| Crystal | Space group | Case | Method | Maximum host-atom displacement [Å] |
|---|---|---|---|---|
| W2C | P-31m, trigonal | W_i⁰, supercell size: 27 atoms | DFT (PBE) | 0.776 |
| Ga2Ca | P6_3/mmc, hexagonal | C_i⁰, supercell size: 24 atoms | DFT (PBE) | 0.797 |
| Zn3S2Se | P3m1, trigonal | Zn_i⁰, supercell size: 36 atoms | DFT (r2SCAN) | 0.302 |
| β-Li3AsO4 | - | V_O⁰ (site 3 of 3), supercell size: 32 atoms | DFT (r2SCAN) | 0.305 |